Calculations on fcc Rh symmetric tilt Σ5 (210)/[001] GB with W solute (replacing rhodium 2.8 Å from the grain-boundary plane, one solute atom for every 0.81 nm²) with DFT-r2SCAN (remark: this method missed its lab check) yield an E_seg vs. substitutional solute in bulk Rh (E_seg < 0: segregation favored) of -0.06 eV.